Formula  Symmetry  System  Functional  Result  lab value
TiWRu₄Al₂  P4/mmm, No. 123  -  r2SCAN meta-GGA  density ρ 10.26 g/cm^3; average distance from each atom to its closest neighbor 2.623 angstrom; unit-cell edge length a 4.291 angstrom; cell parameter along the c axis 6.066 angstrom; average distance from the W site to its 8 nearest neighbors 2.619 angstrom  -
Ag₃TiF₇  Cm, No. 8  -  r2SCAN meta-GGA  density ρ 5.632 g/cm^3; average distance from each atom to its closest neighbor 2.051 angstrom; unit-cell edge length a 7.610 angstrom; cell length b 7.376 angstrom; cell parameter along the c axis 6.114 angstrom; conventional-cell β 119.9 degrees  -
TaIrSi₂  Pmc2₁, No. 26  -  r2SCAN meta-GGA  density ρ 12.29 g/cm^3; average distance from each atom to its closest neighbor 2.408 angstrom; unit-cell edge length a 3.988 angstrom; cell length b 4.636 angstrom; cell parameter along the c axis 6.276 angstrom; average distance from the Ta site to its 7 nearest neighbors 2.608 angstrom  -
In₂PSb  R3m, No. 160  -  r2SCAN meta-GGA  density ρ 5.237 g/cm^3; average distance from each atom to its closest neighbor 2.650 angstrom; unit-cell edge length a 4.403 angstrom; cell parameter along the c axis 43.32 angstrom; average distance from the P site to its 4 nearest neighbors 2.629 angstrom  -
WV₂C₂Si  P6₃/mmc, No. 194  -  DFT (PBEsol)  density ρ 8.575 g/cm^3; average distance from each atom to its closest neighbor 2.131 angstrom; unit-cell edge length a 2.978 angstrom; cell parameter along the c axis 17.03 angstrom; average distance from the V site to its 3 nearest neighbors 2.016 angstrom  -
Li₂TlInI₄  P2/m, No. 10  -  r2SCAN meta-GGA  density ρ 5.027 g/cm^3; average distance from each atom to its closest neighbor 3.172 angstrom; unit-cell edge length a 7.770 angstrom; cell length b 4.490 angstrom; cell parameter along the c axis 8.370 angstrom; conventional-cell β 108.0 degrees  -
pyrochlore Lu2Ti2O7  Fd-3m  +0.5% biaxial strain in the (001) plane  r2SCAN meta-GGA  density ρ 7.361 g/cm^3; average distance from each atom to its closest neighbor 2.012 angstrom; distance from oxygen to the closest atom in its first coordination shell 1.951 angstrom; maximum first-shell O–neighbour separation r_max 2.170 angstrom; lattice strain perpendicular to the (001) planes -0.329 %  unstrained Lu2Ti2O7 (Fd-3m): density = 7290 kg/m³, or 7.29 g/cm³
Ca2PtH4  I4/mmm  -  HSE06 hybrid DFT  density ρ 5.365 g/cm^3; average distance from each atom to its closest neighbor 1.995 angstrom; unit-cell edge length a 3.586 angstrom; cell parameter along the c axis 13.45 angstrom; average distance from the Ca site to its 8 nearest neighbors 2.407 angstrom  -
ZrV₂N  P4/nmm, No. 129  -  r2SCAN meta-GGA  density ρ 6.603 g/cm^3; average distance from each atom to its closest neighbor 2.209 angstrom; unit-cell edge length a 3.204 angstrom; cell parameter along the c axis 10.15 angstrom; average distance from the V site to the atoms in its nearest-neighbour shell 2.569 angstrom  -
Sn2Se3Te  P-6m2  -  r²SCAN+rVV10  density ρ 6.383 g/cm^3; average distance from each atom to its closest neighbor 2.866 angstrom; unit-cell edge length a 3.893 angstrom; cell parameter along the c axis 23.87 angstrom; average distance from the Sn site to its 6 nearest neighbors 2.872 angstrom  -
ZrSi₅N₈  R3̄m, No. 166  -  r2SCAN meta-GGA  density ρ 4.416 g/cm^3; average distance from each atom to its closest neighbor 1.841 angstrom; unit-cell edge length a 5.638 angstrom; cell parameter along the c axis 14.09 angstrom; average distance from the Si site to the atoms in its nearest-neighbour shell 1.891 angstrom  -
Mn₂AlIn₃  Fmmm, No. 69  -  r2SCAN meta-GGA  density ρ 6.296 g/cm^3; average distance from each atom to its closest neighbor 2.739 angstrom; unit-cell edge length a 5.826 angstrom; cell length b 9.163 angstrom; cell parameter along the c axis 9.512 angstrom; avg. distance from Al to its 10 NNs 2.989 angstrom  -